DFT (r2SCAN) run on W2B (space group I4/mcm), +4.5% uniaxial strain along [100], other dimensions held finished: average nearest-neighbor distance ⟨dNN⟩ = 2.397 Å, shortest W–neighbor distance in the first coordination shell = 2.407 Å, longest center-to-vertex distance in the W coordination polyhedron = 3.102 Å
DFT-PBEsol run on Rb2TlGaSe6 (space group Cm), on the lattice of K2TlGaSe6 finished: average nearest-neighbor distance ⟨dNN⟩ = 2.710 Å, average distance from the Rb site to the atoms in its nearest-neighbour shell = 3.578 Å
hybrid DFT (HSE06) run on tetragonal SnO2 (tin dioxide) (space group I4/m, No. 87), fixed PbO2 cell finished: average nearest-neighbor distance ⟨dNN⟩ = 2.106 Å, mean Sn-site bond distance (CN = 6) = 2.142 Å
DFT (r2SCAN) run on rhombohedral Rb4MgP2 (space group R-3m, No. 166), fixed Rb4CdP2 cell finished: average nearest-neighbor distance ⟨dNN⟩ = 2.997 Å, mean Mg-site bond distance (CN = 2) = 2.381 Å
DFT (r2SCAN) run on LiSnN (space group P63mc), on the lattice of LiGeN finished: average nearest-neighbor distance ⟨dNN⟩ = 2.054 Å, mean Sn-site bond distance (CN = 3) = 2.112 Å
DFT-PBEsol run on Rb2TiCl6 (space group R-3), on the lattice of Rb2ZrCl6 finished: average nearest-neighbor distance ⟨dNN⟩ = 2.613 Å, mean Ti-site bond distance (CN = 6) = 2.341 Å
DFT (r2SCAN) run on La2Sc3In2N7 (space group R3m), on the lattice of Y2Sc3In2N7 finished: average nearest-neighbor distance ⟨dNN⟩ = 2.298 Å, mean La-site bond distance (CN = 6) = 2.472 Å
DFT-PBEsol run on monoclinic Cs2ThAu2Te4 (space group C2/m, No. 12) finished: average nearest-neighbor distance ⟨dNN⟩ = 2.997 Å, unit cell dimension b = 4.587 Å
DFT (r2SCAN) run on LaTiBN (space group P4/nmm), on the lattice of LaRuBN finished: average nearest-neighbor distance ⟨dNN⟩ = 1.885 Å, mean Ti-site bond distance (CN = 4) = 2.368 Å
DFT (r2SCAN) run on cubic LaZn (space group Pm-3m, No. 221), fixed LuZn cell finished: average nearest-neighbor distance ⟨dNN⟩ = 2.996 Å, mean La-site bond distance (CN = 8) = 2.996 Å
DFT (r2SCAN) run on MnPd7 (space group Fm-3m), on the lattice of MnFe7 (remark: doubtful: two programs disagree under PBEsol) finished: average nearest-neighbor distance ⟨dNN⟩ = 2.602 Å, mean Pd-site bond distance (CN = 12) = 2.602 Å
DFT (r2SCAN) run on orthorhombic Ti2AlSiGe (space group Imm2, No. 44), fixed Hf2AlSiGe cell finished: average nearest-neighbor distance ⟨dNN⟩ = 2.583 Å, mean Ti-site bond distance (CN = 8) = 2.839 Å
DFT (r2SCAN) run on monoclinic InAlTe3 (space group P2_1/m, No. 11), fixed BiAlTe3 cell finished: average nearest-neighbor distance ⟨dNN⟩ = 2.714 Å, mean In-site bond distance (CN = 6) = 3.098 Å
DFT (r2SCAN) run on rhombohedral Ga6AlP5As2 (space group R3m, No. 160), fixed In6AlP5As2 cell finished: average nearest-neighbor distance ⟨dNN⟩ = 2.532 Å, mean Ga-site bond distance (CN = 4) = 2.556 Å
DFT (r2SCAN) run on orthorhombic In3Ga2AlP6 (space group C222, No. 21), fixed In3Ga2AlAs6 cell finished: average nearest-neighbor distance ⟨dNN⟩ = 2.515 Å, mean P-site bond distance (CN = 4) = 2.551 Å
DFT (r2SCAN) run on rhombohedral Zr3Nb3Ir2 (space group R32, No. 155), fixed Ti3Nb3Ir2 cell finished: average nearest-neighbor distance ⟨dNN⟩ = 2.603 Å, mean Zr-site bond distance (CN = 14) = 2.946 Å